formula	space group	functional	volume [Å3/atom]
orthorhombic yttrium nickelate	-	PET-OMat-S (machine-learned potential)	10.9
Mg4As3P5	P1	r²SCAN	24.4